First-principles data

Calculations on Al₂CTe [I4̄2d] with HSE06 yield a formation energy of -0.25 eV/atom.

Calculations on wurtzite LiBr with r2SCAN+rVV10 yield a formation energy of -1.72 eV/atom. As measured, LiBr (Fm-3m) has a formation enthalpy of -83.7 kcal/mol (single crystal, 298 K).

Calculations on SrMg₂UN₄ [I4/mmm] with r2SCAN yield a formation energy of -1.14 eV/atom.

With r2SCAN+U, we obtain for RaNi2F6 [P-31m] a formation energy of -2.90 eV/atom.

Calculations on Y₃BiS₆ [P2₁/m] with r2SCAN yield a formation energy of -1.89 eV/atom.

Calculations on Tm3AsS2 [Immm] with r2SCAN yield a formation energy of -2.10 eV/atom.

Calculations on LaIr₂Zn₄ [P4₂/mnm] with r2SCAN yield a formation energy of -0.48 eV/atom.

With r2SCAN+rVV10, we obtain for HgMoO₄ [C2/c] a formation energy of -1.61 eV/atom.